Calculated properties

We ran r²SCAN+rVV10 on an Al atom (in C2H6Al; bonded to 2 C, and to O of the surface) of the adsorbed product of the step O-SiMe3* + Al2Me6 → O-Al2Me5* + SiMe4 (earlier: SiMe3(NMe2) binds at O-H and loses NMe2 as HNMe2) on α-cristobalite SiO₂(101) slab with single (Q3) silanols at a coverage of 4.9 nm⁻² (adsorbed at an areal density of 0.61/nm²) (remark: the product may have lower forms) and found that its shortest Al–C bond length is 1.95 Å, its d_max(Al–C) is 1.96 Å, its r(Al_ads–O_surf) is 1.74 Å and its vertical distance above the highest heavy atom of the adsorbate-free surface is 1.3 Å. We ran r²SCAN+rVV10 on an Al atom (in C4H10Al; bonded to 2 C, and to 2 O of the surface) of the adsorbed product of the step O-H* + AlEt3 → O-AlEt2* + C2H6 on hydroxyl-covered monoclinic HfO₂(1̄11) with OH densities of 2.3 nm⁻² (terminal) and 2.3 nm⁻² (bridging) (adsorbed at an areal density of 0.76/nm²) (remark: the product may have lower forms) and found that its shortest Al–C bond length is 1.97 Å, its d_max(Al–C) is 2.01 Å, its minimum Al–O bond distance to the substrate is 1.78 Å, its longest Al–O bond length to the surface is 1.84 Å and its vertical distance above the highest heavy atom of the adsorbate-free surface is 0.8 Å. We ran r²SCAN+rVV10 on an Al atom (bonded to 3 C, and to 3 Mo of the surface) of intact adsorbed AlEt3 on uncovered (110) face of molybdenum (adsorbed at an areal density of 0.89/nm²) (remark: at best metastable, as a reacted form is lower) and found that its shortest Al–C bond length is 2.01 Å, its d_max(Al–C) is 2.03 Å, its minimum Al–Mo bond distance to the substrate is 2.69 Å, its longest Al–Mo bond length to the surface is 2.74 Å and its vertical distance above the highest heavy atom of the adsorbate-free surface is 2.2 Å.